## amorphous SiO2 surface bearing 4.1 OH groups per nm², reaction O-H* + O-PCl2* → (O)2PCl* + HCl (later ligand exchange; following O-H* + PCl3 → O-PCl2* + HCl; the grafted P is bonded to one O of the surface), periodic surface cell, 1.45 nm²
RPBE//r2SCAN+rVV10 results
remark: r2SCAN+rVV10 missed its lab check on barriers; one patch of a glass that a learned potential made
barrier height: 0.96 eV
backward barrier from the adsorbed products: 1.14 eV

## H-terminated Ge(100)-(2×1), one H per dimer atom, etch step (*Ge)2(*GeH)GeCl + Cl(g) → (*Ge)2GeCl2 + *GeH• (Cl• breaking the Ge-Ge dimer bond), 1.28 nm^2 surface supercell
HSE06-D3(BJ)//r2SCAN+rVV10 results
remark: this method missed its lab check on barriers; a barrierless path may exist; a lower path may exist; its electronic state is in doubt; semilocal DFT tends to lower or remove radicals' barriers; the etchant has already bound at the start; the saddle may be that of another motion
Ea from the initial state of the path: 0.23 eV
largest cumulative energy rise between any state and a later one on the reaction pathway: 0.23 eV